Computed values

Compound	System	Functional	Remark	Log10 of the net rate per site in s⁻¹, ignoring competing reactions (150 °C)	Log10 of the net rate per site in s⁻¹, ignoring competing reactions (250 °C)	Log10 of the net rate per site in s⁻¹, ignoring competing reactions (350 °C)
amorphous HfO2 with 6.7 OH per nm²	reaction O-H* + HfCl4 → O-HfCl3* + HCl at a full inhibitor layer of 1,2-ethanedithiol (bound by ethanedithiol + OH* → C2H5S2* + H2O; 3.3 per nm²), 1.19 nm² cell, gas at 10 Pa	transition-state theory on HSE06-D3(BJ)//r2SCAN+rVV10	not checked against measurements; an unconfirmed saddle; one patch of a glass that a learned potential made; the separated products may be too high; with estimated vibrations	-0.4	0.2	0.0